{"compound": "wurtzite GaN", "space_group": "P63mc", "system": "interstitial Pt, charge +3, spin 1/2, about C1 symmetry, nucleus: Ga with 4 N at 1.89 to 1.99 Å and 1 Ga at 2.73 Å, 3.94 Å from the atom with the most spin", "method": "DD-PBE0 on HSE06 geometries", "remark": "this charge is never the stable one; the isotropic part lacks core polarization", "isotropic ⁶⁹Ga hyperfine coupling a [MHz]": 12.4, "axial ⁶⁹Ga hyperfine coupling b (A∥ = a + 2b) [MHz]": 7.48}
{"compound": "monoclinic gallium(III) oxide", "system": "Sr incorporated on the Ga sublattice (Sr_{Ga}), charge +2, spin 3/2, on the Ga site with 6 O at a mean 2.00 Å, about Cs symmetry, nucleus: Ga with 4 O at 1.81 to 1.88 Å, 1.88 Å from the atom with the most spin, mean of 2 alike", "method": "r2SCAN on HSE06 geometries", "remark": "a lower, rearranged state exists; a state with opposed spins is lower; the ground state is unsure; the isotropic part lacks core polarization; in a test radical the isotropic part was over 25% off the all-electron value", "isotropic ⁶⁹Ga hyperfine coupling a [MHz]": -21.3, "axial ⁶⁹Ga hyperfine coupling b (A∥ = a + 2b) [MHz]": 0.50}
{"compound": "zincblende gallium arsenide", "space_group": "No. 216", "system": "complex formed by a H interstitial defect and Si incorporated on the Ga sublattice (H_{i}–Si_{Ga}), charge +1, spin 1/2, about C3v symmetry, nucleus: Ga with 4 As at 2.44 to 2.46 Å, 6.8 Å from the atom with the most spin, mean of 3 alike", "method": "DD-PBE0 on HSE06 geometries", "remark": "this charge is never the stable one; the isotropic part lacks core polarization", "isotropic ⁶⁹Ga hyperfine coupling a [MHz]": 28.8, "axial ⁶⁹Ga hyperfine coupling b (A∥ = a + 2b) [MHz]": 1.66}